Calculated properties

H-transfer step from adsorbed CH2CCH(CH2)O to the Rh(100) surface, CH2CCH(CH2)O* → CH2CH(O)CCH* + H*
functional: rev-vdW-DF2
remark: not checked against measurements
ΔrE for separately adsorbed species: -0.37 eV

Al(CH3)Cl* → AlCl* + CH3* over RhAl(110) terminated by Al and Rh, Al(CH3) precoverage 5.9 nm⁻², A = 1.01 nm²
functional: RPBE//rev-vdW-DF2
remark: this method puts whole depositions too far uphill; the layer rearranges into a higher form than its reference, and a lower one may exist
ΔrE for separately adsorbed species: 1.32 eV

surface reaction Si2H6(ads) → 2 SiH3(ads) on Si-terminated C54-TiSi2(111) with 1.7 C6H6 per nm² coadsorbed, A = 1.82 nm²
functional: optB88-vdW//rev-vdW-DF2
remark: not checked against measurements; an adsorbed state may be short-lived; it may split as it lands
ΔrE for separately adsorbed species: -0.29 eV

Si(110) surface with each topmost Si atom bonded to one H atom, etch step (*Si)(*SiH)2Si• + ClF3(g) → (*Si)(*SiH)2SiF + ClF2(g) (the dangling bond taking F from ClF3), in-plane cell area of 1.25 nm²
functional: r²SCAN+rVV10
remark: not checked against measurements; a structure isn't fully relaxed; other bonds change too
reaction energy from separated reactants to separated products: -3.72 eV
energy required to desorb the volatile reaction product: 2.55 eV